Simulation summary

Crystal  Symmetry  Case  Theory  Calculated band gap with all the Na removed [eV]
NaTi2VO6 (sodium titanium vanadium oxide)  C2/m, #12  element: Na  r²SCAN+U  1.15
Na2Ni(SO4)F2  C2/m, #12  element: Na  r2SCAN  0.60